Compound  Space group  Case  Theory  Remark  Surface energy per unit area [J m⁻²]
BiPdCa (1 0 0)  Pnma  film thickness 7.4 Å  r2SCAN+SOC  doubtful: it includes the strain energy of another functional's geometry  0.9
HfNbWC3  P3m1  (11-20) surface, 9.5 Å film  vdW-DF2  doubtful: it includes the strain energy of another functional's geometry  2.4
MgHgTe2  P3m1  (11-20) surface, 9.2 Å film  HSE06  -  0.2
AlBiTe3 (0 1 0)  P2_1/m  film thickness 4.1 Å  PET-MAD-S 1.6 (machine-learned potential)  -  0.2
HNiOCl (11-20)  P6_3mc  film thickness 6.6 Å  r2SCAN+rVV10  -  0.7
GaMg3 (1 1 1)  Pm-3m  film thickness 10.0 Å  r²SCAN  -  0.6
Ag8Y (1 1 0)  I4/mmm  film thickness 12.4 Å  PET-MAD-S 1.6 (machine-learned potential)  -  1.0
YNiZn3  P21/m  (100) surface, 12.1 Å film  GGA-PBEsol  -  1.1
RuCrNbTa (1 1 0)  P4mm  film thickness 4.4 Å  GGA-PBEsol  -  2.8
GaZnHf4 (1 0 1)  P4/mcc  film thickness 8.1 Å  HSE03  doubtful: it includes the strain energy of another functional's geometry  1.8
Ga2S2Te (0 1 0)  Cc  film thickness 13.9 Å  r²SCAN  -  0.6
LiLa2O3H  Immm  (010) surface, 7.5 Å film  N12-SX  doubtful: it includes the strain energy of another functional's geometry  0.9
ScMg4Se5 (1 0 0)  I4/mmm  film thickness 3.8 Å  GGA-PBEsol  -  0.7
Zn5Zr4Hf (1 1 0)  P4/mmm  film thickness 9.3 Å  optB88-vdW  doubtful: it includes the strain energy of another functional's geometry  1.8
Zr5GaSn2  I4/mcm  (100) surface, 11.1 Å film  r2SCAN+SOC  doubtful: it includes the strain energy of another functional's geometry  1.7
B2 ZrCo  Pm-3m  (110) surface, 6.7 Å film  r²SCAN  not the ground state  2.0